Computed values

## Rh3Co4Ni (Pm)
GGA-PBEsol results
shortest distance from Rh to its first shell of neighbours: 2.485 Å
longest distance from Rh to its first shell of neighbours: 2.643 Å

## Nb3Co2Rh (Cm)
r²SCAN results
shortest distance from Rh to its first shell of neighbours: 2.662 Å
longest distance from Rh to its first shell of neighbours: 2.909 Å